Computed values

Within r2SCAN+U shifted to the HSE06 gap, Gd₄Mo₄O₁₁ (Pbam) is found to have a long-wavelength refractive index of 2.68, a high-frequency dielectric constant of 7.20, an index of refraction n for 589 nm light of 2.82, a long-wavelength Δn of 0.060, a Δn at 589 nm of 0.299 and a direct absorption edge (α = 1 μm⁻¹) of 1.19 eV. Within r2SCAN+U shifted to the HSE06 gap, KZnMoF₆ (Imma) is found to have a long-wavelength refractive index of 1.48, a high-frequency dielectric constant of 2.20, an index of refraction n for 589 nm light of 1.49, a long-wavelength Δn of 0.021, a Δn at 589 nm of 0.021 and an Abbe coefficient of 55. Within r2SCAN+rVV10 shifted to the HSE06 gap, Rb₅SbO₄Br₂ (Amm2) is found to have a long-wavelength refractive index of 1.66, a high-frequency dielectric constant of 2.77, an index of refraction n for 589 nm light of 1.69, a long-wavelength Δn of 0.010, a Δn at 589 nm of 0.010 and an Abbe coefficient of 33. Within r2SCAN+U shifted to the HSE06 gap, Ra3Fe2CmO9 (P-3m1) is found to have a long-wavelength refractive index of 2.95, a high-frequency dielectric constant of 8.70, an index of refraction n for 589 nm light of 3.51, a long-wavelength Δn of 0.011, a Δn at 589 nm of 0.667 and a direct absorption edge (α = 1 μm⁻¹) of 1.30 eV. Within r2SCAN+rVV10 shifted to the HSE06 gap, HfNI (R-3m) is found to have a long-wavelength refractive index of 2.57, a high-frequency dielectric constant of 6.59, an index of refraction n for 589 nm light of 2.70, a long-wavelength Δn of 0.034, a Δn at 589 nm of 0.019 and a direct absorption edge (α = 1 μm⁻¹) of 3.19 eV. LaYO2(O2) (Cm) was studied in r2SCAN shifted to the HSE06 gap, where its long-wavelength refractive index equals 1.95, its high-frequency dielectric constant equals 3.79, its index of refraction n for 589 nm light equals 1.98, its long-wavelength Δn equals 0.120, its Δn at 589 nm equals 0.129 and its Abbe coefficient equals 43. Within r2SCAN+rVV10 shifted to the HSE06 gap, Ag15Nb2V3S20 (P-42m) is found to have a long-wavelength refractive index of 2.39, a high-frequency dielectric constant of 5.71, an index of refraction n for 589 nm light of 2.74, a long-wavelength Δn of 0.003, a Δn at 589 nm of 0.016 and a direct absorption edge (α = 1 μm⁻¹) of 2.16 eV. Within r2SCAN+rVV10 shifted to the HSE06 gap, CH₄LiN₃ (P2₁/c) is found to have a long-wavelength refractive index of 1.70, a high-frequency dielectric constant of 2.88, an index of refraction n for 589 nm light of 1.72, a long-wavelength Δn of 0.109, a Δn at 589 nm of 0.120 and an Abbe coefficient of 42. Rb₂K₃IO₆ (C2/m) was studied in r2SCAN shifted to the HSE06 gap, where its long-wavelength refractive index equals 1.69, its high-frequency dielectric constant equals 2.84, its index of refraction n for 589 nm light equals 1.71, its long-wavelength Δn equals 0.014, its Δn at 589 nm equals 0.016 and its Abbe coefficient equals 39. Within r2SCAN shifted to the HSE06 gap, Ca₂NbN₃ (C2/c) is found to have a long-wavelength refractive index of 2.66, a high-frequency dielectric constant of 7.10, an index of refraction n for 589 nm light of 3.15, a long-wavelength Δn of 0.343, a Δn at 589 nm of 1.112 and a direct absorption edge (α = 1 μm⁻¹) of 2.06 eV. BiRuS (P2₁/c) was studied in r2SCAN shifted to the HSE06 gap, where its long-wavelength refractive index equals 4.65, its high-frequency dielectric constant equals 21.6, its index of refraction n for 589 nm light equals 5.10, its long-wavelength Δn equals 0.346, its Δn at 589 nm equals 0.765 and its direct absorption edge (α = 1 μm⁻¹) equals 1.07 eV. Within r2SCAN+rVV10 shifted to the HSE06 gap, (NO₂)₂(S₃O₁₀) (Cc) is found to have a long-wavelength refractive index of 1.63, a high-frequency dielectric constant of 2.64, an index of refraction n for 589 nm light of 1.65, a long-wavelength Δn of 0.239, a Δn at 589 nm of 0.253 and an Abbe coefficient of 43. TlAcTe₂ (R-3m) was studied in r2SCAN+rVV10 shifted to the HSE06 gap, where its long-wavelength refractive index equals 2.81, its high-frequency dielectric constant equals 7.92, its index of refraction n for 589 nm light equals 3.19, its long-wavelength Δn equals 0.021, its Δn at 589 nm equals 0.055 and its direct absorption edge (α = 1 μm⁻¹) equals 2.55 eV. BaSr₂In₂O₆ (I4/mmm) was studied in r2SCAN shifted to the HSE06 gap, where its long-wavelength refractive index equals 1.94, its high-frequency dielectric constant equals 3.76, its index of refraction n for 589 nm light equals 2.01, its long-wavelength Δn equals 0.028, its Δn at 589 nm equals 0.043 and its direct absorption edge (α = 1 μm⁻¹) equals 2.89 eV. Within r2SCAN shifted to the HSE06 gap, alpha-Cu₃V₂O₈ is found to have a long-wavelength refractive index of 2.18, a high-frequency dielectric constant of 4.75, an index of refraction n for 589 nm light of 2.28, a long-wavelength Δn of 0.272, a Δn at 589 nm of 0.322 and an Abbe coefficient of 15. LiAcMgSe₃ (P2₁/m) was studied in r2SCAN shifted to the HSE06 gap, where its long-wavelength refractive index equals 2.43, its high-frequency dielectric constant equals 5.91, its index of refraction n for 589 nm light equals 2.58, its long-wavelength Δn equals 0.078, its Δn at 589 nm equals 0.086 and its direct absorption edge (α = 1 μm⁻¹) equals 3.05 eV. (NH₄)₂TiF₅ (Pnma) was studied in r2SCAN+U+rVV10 shifted to the HSE06 gap, where its long-wavelength refractive index equals 1.49, its high-frequency dielectric constant equals 2.21, its index of refraction n for 589 nm light equals 1.50, its long-wavelength Δn equals 0.040, its Δn at 589 nm equals 0.040 and its Abbe coefficient equals 69. Within r2SCAN+U shifted to the HSE06 gap, BaCoSiO4 (P63) is found to have a long-wavelength refractive index of 1.74, a high-frequency dielectric constant of 3.02, an index of refraction n for 589 nm light of 1.76, a long-wavelength Δn of 0.012, a Δn at 589 nm of 0.012 and an Abbe coefficient of 45. Cs₂Y₂NpSe₆ (C2/m) was studied in r2SCAN+rVV10 shifted to the HSE06 gap, where its long-wavelength refractive index equals 2.21, its high-frequency dielectric constant equals 4.86, its index of refraction n for 589 nm light equals 2.34, its long-wavelength Δn equals 0.146, its Δn at 589 nm equals 0.209 and its direct absorption edge (α = 1 μm⁻¹) equals 2.76 eV. La2GaSbO7 (Imma) was studied in r2SCAN shifted to the HSE06 gap, where its long-wavelength refractive index equals 2.00, its high-frequency dielectric constant equals 3.98, its index of refraction n for 589 nm light equals 2.03, its long-wavelength Δn equals 0.027, its Δn at 589 nm equals 0.029 and its Abbe coefficient equals 37. Within r2SCAN+rVV10 shifted to the HSE06 gap, BiMgSe₂I (C2/m) is found to have a long-wavelength refractive index of 2.89, a high-frequency dielectric constant of 8.35, an index of refraction n for 589 nm light of 3.28, a long-wavelength Δn of 0.253, a Δn at 589 nm of 0.408 and a direct absorption edge (α = 1 μm⁻¹) of 2.41 eV. BaGdCuTe₃ (Cmcm) was studied in r2SCAN+rVV10 shifted to the HSE06 gap, where its long-wavelength refractive index equals 2.85, its high-frequency dielectric constant equals 8.15, its index of refraction n for 589 nm light equals 3.27, its long-wavelength Δn equals 0.103, its Δn at 589 nm equals 0.279 and its direct absorption edge (α = 1 μm⁻¹) equals 1.68 eV. Within r2SCAN shifted to the HSE06 gap, AuRuF₆ (R-3) is found to have a long-wavelength refractive index of 3.01, a high-frequency dielectric constant of 9.03, an index of refraction n for 589 nm light of 0.91, a long-wavelength Δn of 0.303, a Δn at 589 nm of 0.632 and a direct absorption edge (α = 1 μm⁻¹) of 1.04 eV. NaGaO₂ (R-3m) was studied in r2SCAN shifted to the HSE06 gap, where its long-wavelength refractive index equals 1.78, its high-frequency dielectric constant equals 3.16, its index of refraction n for 589 nm light equals 1.80, its long-wavelength Δn equals 0.068, its Δn at 589 nm equals 0.072 and its Abbe coefficient equals 49.